Computed values

PBE0@PBE predicts that In2GaAlN4 (I-4) has a theoretical minimum direct band gap of 2.649 eV.